Computed values

Compound; Space group; Functional; Result
GaPtRhMn; I-4m2; r2SCAN meta-GGA; largest spin magnetic moment in an atom-centered sphere 3.93 Bohr magnetons
PdFeBr5; C2/c; r2SCAN+U+rVV10 shifted to the HSE06 gap; "long-wavelength refractive index 2.35; ε_inf 5.55; refractive index at a wavelength of 589 nm 2.99; long-wavelength refractive-index anisotropy 0.390; birefringence (λ = 589 nm) 0.991; direct-transition absorption onset at α = 1 × 10⁴ cm⁻¹ 1.78 eV"
RuNiCaAs2; I-4m2; r2SCAN meta-GGA; "Vzz(Ca) -0.51 ×10²¹ V/m²; asymmetry parameter η of the Ca EFG tensor 0.00; Ca quadrupolar coupling magnitude 0.499 MHz; highest nuclear quadrupole resonance frequency of calcium 0.107 MHz; Vzz(Ni) 0.69 ×10²¹ V/m²; asymmetry parameter η of the Ni EFG tensor 0.00"
AuSr2P; R-3m; r2SCAN + spin-orbit coupling; "VB split-off energy 0.092 eV; hole-band spin splitting 0.00 meV; k-linear spin-splitting coefficient of the valence band 0.00 eV Å; spin splitting ΔCB 0.00 meV; spin-splitting coefficient α for conduction electrons 0.00 eV Å"